Simulation summary

With HSE, we obtain for Au$_3$Sn (space group Fm$\bar{3}$m, no. 225) a density of states within about 0.2 eV of the Fermi level of 0.195 states/eV per atom and a mean Fermi velocity of 12.14 10⁵ m/s. Calculations on NaC (space group P-6m2) with LDA yield a density of states within about 0.2 eV of the Fermi level of 0.691 states/eV per atom, a mean Fermi velocity of 5.123 10⁵ m/s and an energy relative to the I41/acd structure of 1975 meV/atom. With mBJ, we obtain for Ca$_2$AlTaO$_6$ (space group Fm$\bar{3}$m, no. 225) (constrained to the Sr$_2$AlTaO$_6$ lattice) an onset of strong absorption (10 per μm) of 5.672 eV, a reflectance at 589 nm of 10.20 %, a refractive index at 589 nm of 1.938, an extinction coefficient at 589 nm of 0.000, a refractive index at 193 nm of 2.284 and an extinction coefficient at 193 nm of 1.542. Calculations on GeSeTe (space group P2$_1$/m, no. 11) with r²SCAN+rVV10 yield a density of states within about 0.2 eV of the Fermi level of 0.058 states/eV per atom. Calculations on nickeline (NiAs) (space group P63/mmc) (-1.5% biaxial strain in the (10-10) plane) with GGA-PBEsol (remark: without LO-TO splitting) yield a top optical phonon of 320 cm-1. Calculations on Al$_2$AgAuO$_4$ (space group P$\bar{6}$m2, no. 187) with r²SCAN yield a calculated band gap of 0.76 eV. Calculations on HfTa3Nb3C7 (space group R3m) (at 5 GPa) with r²SCAN yield a volume of 11.2 Å³/atom. With LDA, we obtain for Ta$_3$N$_5$ (space group Cmcm, no. 63) (uniaxial ε_[100] = +3%, ε$_⊥$ = 0) a calculated band gap of 1.00 eV. With GFN1-xTB (tight binding), we obtain for NbMo$_3$Se$_7$Te (space group P3m1, no. 156) ((0001) in-plane biaxial strain of -1%) a volume of 18.9 Å³/atom. Calculations on MgCrF5 (space group C2/c) (spins up-down-up-down) with r²SCANh yield a calculated band gap of 4.45 eV. Calculations on ErB2C (space group Pmma, #51) with PET-OMat-S (machine-learned potential) yield a bulk modulus of 165 GPa. With MEAM (force field), we obtain for Co4Pd (space group I4/mmm) (-0.75% biaxial strain in the (100) plane) a volume of 11.7 Å³/atom. Calculations on TiNi$_6$Si (space group P4/mmm, no. 123) with WC yield a volume of 10.9 Å³/atom. Calculations on MnRu5Al4 (space group P4/mmm) with MACE-MPA-0 (machine-learned potential) yield a lowest optical phonon at the zone centre (negative if imaginary) of 80.94 cm⁻¹. Calculations on K$_2$PdTe$_2$ (space group Cmc2$_1$, no. 36) with GGA-PBEsol yield a volume of 32.8 Å³/atom. Calculations on Mo$_3$Al$_4$ (space group I4/mmm, no. 139) with PET-OMat-S (machine-learned potential) yield a shear modulus (Hill average) of 64.04 GPa, a Young's modulus (Hill average) of 168.7 GPa, an elastic constant C11 of 194.9 GPa, an elastic constant C12 of 157.8 GPa, an elastic constant C13 of 113.8 GPa and an elastic constant C33 of 224.2 GPa.